DFT results

Rb₄MnCo₃F₁₂ (rubidium manganese cobalt fluoride) [Cmmm, orthorhombic] / PBE+U / ΔHf -2.7 eV atom⁻¹
cubic caesium lead bromide [Pm3̄m, cubic] / PET-OMAD-S (machine-learned potential) / ΔHf -1.4 eV atom⁻¹
Rb₂Pd₃S₄ (rubidium palladium sulfide) [Fddd, orthorhombic] / rev-vdW-DF2 / ΔHf -0.8 eV atom⁻¹
TaNbAs₂ (tantalum niobium arsenide) [R3̄m, rhombohedral] / TPSS (remark: doubtful: it includes the strain energy of another functional's geometry) / ΔHf -0.1 eV atom⁻¹
CaZn3O4 [Amm2] / DFT (PBE) / ΔHf -1.7 eV atom⁻¹
MgLa₂TiO₆ (magnesium lanthanum titanium oxide) [P4/mmm, tetragonal] / DFT (PBEsol) / ΔHf -3.2 eV atom⁻¹
ZrTaCN [R3m, rhombohedral] / DFT (PBE) (remark: doubtful: it includes the strain energy of another functional's geometry) / ΔHf -1.1 eV atom⁻¹
Cd₃MgSe₄ (cadmium magnesium selenide) [R3̄m, rhombohedral] / PET-OMat-S (machine-learned potential) / ΔHf -0.7 eV atom⁻¹